Computed values

[PET-OMAD-S (machine-learned potential)] Sc2HfZn6 (P6/mmm) (remark: without LO-TO splitting): highest zone-center phonon frequency = 238 cm-1
[PET-OMAD-S (machine-learned potential)] Ga2ZnAg4Ca (No. 166) (remark: without LO-TO splitting): highest zone-center phonon frequency = 211 cm-1
[PET-MAD-S 1.6 (machine-learned potential)] Cu5RuTi6 (No. 35) (remark: without LO-TO splitting): highest zone-center phonon frequency = 281 cm-1
[MEAM (force field)] Al2Fe3 (No. 43) (remark: without LO-TO splitting): highest zone-center phonon frequency = 332 cm-1
[PBEsol] PtAuSn4 (P4/mmm) (remark: without LO-TO splitting): highest zone-center phonon frequency = 159 cm-1
[EAM (force field)] Al2Cu3Ag (No. 156) (remark: without LO-TO splitting): highest zone-center phonon frequency = 277 cm-1
[PBEsol] In2Ti6O (No. 225) (remark: without LO-TO splitting): highest zone-center phonon frequency = 434 cm-1
[PET-OMAD-S (machine-learned potential)] RuHf2Si2 (No. 12) (remark: without LO-TO splitting): highest zone-center phonon frequency = 434 cm-1
[PBEsol] AlSiO3 (No. 162) (remark: without LO-TO splitting): highest zone-center phonon frequency = 906 cm-1
[PBEsol] Ni7Ge2Si (No. 139) (remark: without LO-TO splitting): highest zone-center phonon frequency = 337 cm-1
[SevenNet-0 (machine-learned potential)] YCa4Se5 (No. 87) (remark: without LO-TO splitting): highest zone-center phonon frequency = 169 cm-1
[PET-OMat-S+D3(BJ) (machine-learned potential)] V2CuF12 (No. 2) (remark: without LO-TO splitting): highest zone-center phonon frequency = 769 cm-1
[PBEsol] Y2PTe (No. 194) (remark: without LO-TO splitting): highest zone-center phonon frequency = 306 cm-1
[PBEsol] CaZn2GaAl (Imm2) (remark: without LO-TO splitting): highest zone-center phonon frequency = 259 cm-1
[PBEsol] Sc5C (R-3m) (remark: without LO-TO splitting): highest zone-center phonon frequency = 496 cm-1
[MACE-MPA-0 (machine-learned potential)] MgHf4Zr5 (P4/mmm) (remark: without LO-TO splitting): highest zone-center phonon frequency = 224 cm-1
[PBEsol] CrCoAs2 (No. 31) (remark: without LO-TO splitting): highest zone-center phonon frequency = 336 cm-1
[PET-MAD-S 1.6 (machine-learned potential)] Mo2NbTi (No. 225) (remark: without LO-TO splitting): highest zone-center phonon frequency = 247 cm-1
[PBEsol] RuPtZnAl (F-43m) (remark: without LO-TO splitting): highest zone-center phonon frequency = 305 cm-1
[PBEsol] AgPt2B (No. 11) (remark: doubtful: it relaxed to a cell whose proportions differ from the given one's by over 8%; without LO-TO splitting): highest zone-center phonon frequency = 623 cm-1
[PET-OMAD-S (machine-learned potential)] IrPtSi (F-43m) (remark: without LO-TO splitting): highest zone-center phonon frequency = 368 cm-1
[MACE-MPA-0 (machine-learned potential)] LaBiO3 (P21/c) (remark: without LO-TO splitting): highest zone-center phonon frequency = 513 cm-1
[MACE-MPA-0 (machine-learned potential)] In3HfSc2 (No. 123) (remark: without LO-TO splitting): highest zone-center phonon frequency = 182 cm-1
[PBEsol] BNbO4 (No. 216) (remark: without LO-TO splitting): highest zone-center phonon frequency = 1116 cm-1
[MACE-MPA-0 (machine-learned potential)] Zn2AgBa (No. 166) (remark: without LO-TO splitting): highest zone-center phonon frequency = 147 cm-1
[PBEsol] AlWTi2 (No. 123) (remark: without LO-TO splitting): highest zone-center phonon frequency = 315 cm-1
[MACE-MPA-0 (machine-learned potential)] Cd6S2Se3Te (No. 157) (remark: without LO-TO splitting): highest zone-center phonon frequency = 249 cm-1
[MACE-MPA-0 (machine-learned potential)] Al3AuLa3Si2 (No. 189) (remark: without LO-TO splitting): highest zone-center phonon frequency = 255 cm-1
[PBEsol] Zn2Ag8Sc (No. 12) (remark: without LO-TO splitting): highest zone-center phonon frequency = 227 cm-1
[PBEsol] SnCuPd4 (No. 12) (remark: without LO-TO splitting): highest zone-center phonon frequency = 221 cm-1
[r2SCAN] Zn2PdZr2 (No. 127) (remark: without LO-TO splitting): highest zone-center phonon frequency = 265 cm-1
[PBEsol] Y3Mg2 (No. 123) (remark: without LO-TO splitting): highest zone-center phonon frequency = 230 cm-1